{"compound": "Si(110) with one F bonded to every outermost Si atom", "system": "etch step (*Si)SiF3 + Cl(g) → *Si• + SiClF3(g) (Cl• breaking the last Si-Si back bond; once the site has reacted with 2 F2), 1.25 nm^2 surface supercell", "method": "HSE06-D3(BJ)//r2SCAN+rVV10", "remark": "not checked against measurements; without the halogen atom's spin-orbit coupling", "adsorption energy before reaction (negative if bound) [eV]": -0.11, "reaction energy (from the separated reactants to the separated products) [eV]": -3.39, "reaction energy (from the separated reactants to the adsorbed products, before desorption) [eV]": -3.68}
{"compound": "a shorted capacitor of polar (Pca21) Hf0.5Zr0.5O2 (001) between Ti-ended TiN(111) electrodes", "system": "8 cation planes thick, ordered alloy, rock-salt TiN strained to fit the film, abrupt single-domain model, polarization counted from cubic fluorite, with Sc in place of all the outermost cations and 1/2 O removed for each outermost cation at its top interface, polarized toward the top interface, planes counted from the interface that the polarization points away from", "method": "r2SCAN+rVV10", "remark": "not checked against measurements; the film became distorted at an interface", "density of states at the Fermi level in cation plane 1 [per eV per cation]": 0.22, "density of states at the Fermi level in cation plane 2 [per eV per cation]": 0.013, "density of states at the Fermi level in cation plane 3 [per eV per cation]": 0.0020, "density of states at the Fermi level in cation plane 4 [per eV per cation]": 0.00029, "density of states at the Fermi level in cation plane 5 [per eV per cation]": 0.00065, "density of states at the Fermi level in cation plane 6 [per eV per cation]": 0.0067}